sapphire (aluminum(III) oxide), C_Al-v_Al complex, charge -1, spin 1/2, about C1 symmetry, nucleus: O with 3 Al at 1.77 to 1.86 Å, 3.14 Å from the atom with the most spin by DD-PBE0 on HSE06 geometries -> isotropic ¹⁷O HFCC -3.08 MHz, anisotropic ¹⁷O hyperfine coupling constant b (A∥ = a + 2b) -2.37 MHz, ¹⁷O quadrupole coupling constant 2.72 MHz, atomic spin population (Voronoi partitioning) 0.012 electrons
monoclinic hafnium(IV) oxide (space group P2₁/c), Cu_Hf, charge -2, spin 1/2, about C1 symmetry, nucleus: O with 1 Cu at 1.91 Å and 2 Hf at 1.99 to 2.09 Å, 1.91 Å from the atom with the most spin by HSE06 -> isotropic ¹⁷O HFCC -43.2 MHz, anisotropic ¹⁷O hyperfine coupling constant b (A∥ = a + 2b) -10.3 MHz, ¹⁷O quadrupole coupling constant -2.42 MHz, electric field gradient asymmetry parameter 0.52, atomic spin population (Voronoi partitioning) 0.057 electrons, PAW-sphere s spin population of the atom 0.005 electrons